Simulation summary

DFT-PBEsol predicts that HfNi2Ga (Fm-3m) (remark: without LO-TO splitting) has a highest zone-center phonon of 197 cm-1.
DFT-PBEsol predicts that GaAlP₂ (P-4m2) has an elastic constant C33 of 131.2 GPa, an elastic constant C44 of 62.85 GPa, a Poisson's ratio (Hill average) of 0.261, a Vickers hardness (empirical estimate) of 7.423 GPa, a longitudinal speed of sound in a polycrystal of 6.834 km/s and a transverse speed of sound in a polycrystal of 3.888 km/s.
GFN1-xTB (tight binding) predicts that B₂NP (P-4m2) ((001) biaxial strain, ε = -1.5%) has a hole mass (harmonic mean over directions) of 0.431 m_e, an energy relative to the unstrained cell of 6.380 meV/atom and a mean in-plane stress, positive in tension of -7.966 GPa.
DFT-PBEsol gives AlBP₂ (P3m1) a lowest optical phonon at the zone centre (negative if imaginary) of 120.1 cm⁻¹, a mean lattice thermal conductivity at 300 K of 56.56 W/(m K), a lattice thermal conductivity across the c axis at 300 K of 60.99 W/(m K) and a mean lattice thermal conductivity at 300 K with a single isotope of each element of 57.36 W/(m K).
PBE+D3(BJ) predicts that NaAg₃Cl₄ (Pm-3m) has a volume of 21 Å³/atom.
DFT-PBE predicts that Sr3Ga3SiGe2H3 (R3) has a theoretical band gap of 0.6 eV.
DFT-PBEsol predicts that CuAu-ordered InGaP2 (P-4m2) (+3% biaxial strain in the (001) plane, other dimensions held) has an energy relative to the unstrained cell of 18.24 meV/atom and a mean in-plane stress, positive in tension of 4.361 GPa.
DFT-PBEsol predicts that hcp Zn (P63/mmc) has a density of states within about 0.2 eV of the Fermi level of 0.186 states/eV per atom, a Drude plasma energy (mean over directions) of 9.055 eV, a Drude plasma energy (in the basal plane) of 8.506 eV, a Drude plasma energy (along c) of 10.06 eV, a resistivity times mean free path, ρλ (mean over directions) of 9.537 10⁻¹⁶ Ω m² and a resistivity times mean free path, ρλ (in the basal plane) of 10.32 10⁻¹⁶ Ω m². Experimentally, Zn (P63/mmc) has a plasma energy of 10 eV and a plasma energy of 10.01 eV.